First-principles data

Q: What does HSE06 on r2SCAN geometries give for an In atom (bonded to 4 O; 2.60 Å from the defect) at interstitial H (charge +1; as a hydroxyl; nearest metals In at 2.5 Å, In at 2.6 Å, In at 2.7 Å, Zn at 2.9 Å and Ga at 3.2 Å) in InGaZnO₄ in a low-density amorphous state at 4.75 g/cm³ (remark: such values missed their lab check, which had only other elements; a learned potential made the glass)?
A: The ¹¹⁵In NQCC (C_Q) is 349 MHz.